Simulation summary

CH3CH2OH adsorbed on Rh(111) | rev-vdW-DF2 | smallest bond length between O of the adsorbate and Rh of the surface 2.25 Å | longest C-H bond length in the adsorbate 1.11 Å | d(C–C) in the adsorbate 1.51 Å | carbon–oxygen bond length in the adsorbate 1.46 Å | oxygen–hydrogen bond length in the adsorbate 0.98 Å